DFT results

hexagonal Co2Al5 (P63/mmc, no. 194) by PBEsol -> formation energy -0.47 eV/atom; vs lab value: formation enthalpy = -70 kcal/mol (hexagonal)